DFT results

slab model of the monoclinic HfO2 (-111) surface (P21/c, free-standing, 6 cation layers), 2 H2O per face per 44 Å² cell, with 2 Gd substituting Hf and 1 O vacancy in the same cell, dopants in the central layers by PBEsol on r2SCAN+rVV10 geometries (remark: not checked against measurements; sensitive to the arrangement of H) => absolute change on doping in the vacuum-level difference between the two faces 0.50 eV